Computed values

aluminum thiophosphate [I-4, #82], +1.5% biaxial strain parallel to (001) by PBEsol (remark: doubtful: two programs disagree under PBEsol) → isotropic average of the lattice thermal conductivity tensor at 300 K 5.679 W m-1 K-1, κL perpendicular to c at 300 K 5.411 W m-1 K-1, lattice contribution to the c-axis thermal conductivity at 300 K 6.214 W m-1 K-1, directionally averaged lattice thermal conductivity at 300 K without isotope scattering 5.717 W m-1 K-1
InGaSb2 [P-4m2, #115], superlattice, 4/4 stacking by PBEsol → isotropic average of the lattice thermal conductivity tensor at 300 K 8.362 W m-1 K-1, κL perpendicular to c at 300 K 9.407 W m-1 K-1, lattice contribution to the c-axis thermal conductivity at 300 K 6.270 W m-1 K-1, directionally averaged lattice thermal conductivity at 300 K without isotope scattering 8.429 W m-1 K-1 [experimental value: Ga0.5In0.5Sb (alloy, F-43m): thermal conductivity = 0.053 W/(cm K) (polycrystal, 300 K)]
MgZnO2 [R3m, #160], uniaxially strained by -1.5% along [11-20] by r²SCAN → isotropic average of the lattice thermal conductivity tensor at 300 K 44.68 W m-1 K-1, κL perpendicular to c at 300 K 50.23 W m-1 K-1, lattice contribution to the c-axis thermal conductivity at 300 K 33.59 W m-1 K-1, directionally averaged lattice thermal conductivity at 300 K without isotope scattering 48.83 W m-1 K-1
lithium strontium orthosilicate [I-42m, #121] by r²SCAN → isotropic average of the lattice thermal conductivity tensor at 300 K 5.566 W m-1 K-1, κL perpendicular to c at 300 K 6.076 W m-1 K-1, lattice contribution to the c-axis thermal conductivity at 300 K 4.547 W m-1 K-1, directionally averaged lattice thermal conductivity at 300 K without isotope scattering 5.626 W m-1 K-1